Computed values

| Formula | Space group | Case | Functional | Remark | Result |
|---|---|---|---|---|---|
| fcc platinum | - | rhenium–vacancy pair moving on the platinum sublattice, path: the lowest for long-range travel | GGA-PBEsol | this method missed its lab check | ΔV_m (> 0 if the migration barrier rises under compression) 3.9 Å^3; strain derivative of the migration barrier for biaxial strain in the (111) plane (tensile positive), minimum over orientations -101 meV/%; biaxial strain sensitivity of the activation energy for migration, (111) plane, tension positive, signed maximum over orientations -9 meV/%; min. dE_m/dε over orientations (uniaxial stress ∥ [100], tensile ε > 0) -125 meV/%; upper limit over orientations of the slope of hopping barrier versus tensile strain, uniaxial loading along [100] 44 meV/% |
| CuAu-I ordered InGaAs2 | P-4m2 | S migration by the interstitial mechanism, an ordered alloy, path: the lowest for long-range travel within one plane, charge 0 | HSE | a rival form or path lies close; not checked against measurements | ΔV_m (> 0 if the migration barrier rises under compression) 2.7 Å^3; dE_m/dε for in-plane biaxial strain, (001) plane (ε > 0 in tension) -69 meV/%; minimum strain derivative of the migration barrier over orientations, for tensile strain under uniaxial stress along [100] of the tetragonal cell -80 meV/%; maximum strain derivative of the migration barrier over orientations, for tensile strain under uniaxial stress along [100] of the tetragonal cell 12 meV/% |
| α-Ti | P63/mmc | Nb migration by the vacancy mechanism, path: the lowest for long-range travel within one plane, on Ti's site, paired with a vacancy of Ti | RPBE | a rival form or path lies close; the same calculation in PBEsol missed its lab check | ΔV_m (> 0 if the migration barrier rises under compression) -1.2 Å^3; dE_m/dε for in-plane biaxial strain, (001) plane (ε > 0 in tension) -7 meV/%; min. dE_m/dε over orientations (uniaxial stress ∥ [100], tensile ε > 0) -66 meV/%; upper limit over orientations of the slope of hopping barrier versus tensile strain, uniaxial loading along [100] 84 meV/% |